First-principles data

1. a shorted capacitor of polar (Pca21) Hf0.5Zr0.5O2 (001) between Mo(110) electrodes, 8 cation planes thick, ordered alloy, bcc Mo strained to fit the film, abrupt single-domain model, polarization counted from cubic fluorite, with Hf in place of all the outermost cations at its top interface, polarized toward the top interface, at the interface that the polarization points toward: r2SCAN+rVV10 (remark: not checked against measurements) areal density of contacts from the film's O to the electrode's Mo 11.4 per nm², shortest length of contacts from the film's O to the electrode's Mo 2.12 Å, mean length of contacts from the film's O to the electrode's Mo 2.19 Å, areal density of contacts from the film's Hf to the electrode's Mo 27.8 per nm², shortest length of contacts from the film's Hf to the electrode's Mo 2.79 Å, mean length of contacts from the film's Hf to the electrode's Mo 3.22 Å
2. orthorhombic (Pca2_1) Hf0.5Zr0.5O2(001) ferroelectric capacitor with W(110) electrodes at zero bias, 8 cation planes thick, ordered alloy, bcc W strained to fit the film, abrupt single-domain model, polarization counted from cubic fluorite, with Mo in place of the metal of the electrode's first plane at its top interface, polarized away from the top interface, at the interface that the polarization points away from: r2SCAN+rVV10 (remark: not checked against measurements) areal density of contacts from the film's O to the electrode's Mo 18.9 per nm², shortest length of contacts from the film's O to the electrode's Mo 2.06 Å, mean length of contacts from the film's O to the electrode's Mo 2.18 Å, areal density of contacts from the film's Zr to the electrode's Mo 13.9 per nm², shortest length of contacts from the film's Zr to the electrode's Mo 2.95 Å, mean length of contacts from the film's Zr to the electrode's Mo 3.42 Å
3. orthorhombic (Pca2_1) HfO2(001) ferroelectric capacitor with Mo(110) electrodes at zero bias, 10 cation planes thick, bcc Mo strained to fit the film, abrupt single-domain model, polarization counted from cubic fluorite, at the interface that the polarization points toward: r2SCAN+rVV10 (remark: not checked against measurements) areal density of contacts from the film's O to the electrode's Mo 8.9 per nm², shortest length of contacts from the film's O to the electrode's Mo 2.06 Å, mean length of contacts from the film's O to the electrode's Mo 2.14 Å, areal density of contacts from the film's Hf to the electrode's Mo 28.0 per nm², shortest length of contacts from the film's Hf to the electrode's Mo 2.82 Å, mean length of contacts from the film's Hf to the electrode's Mo 3.23 Å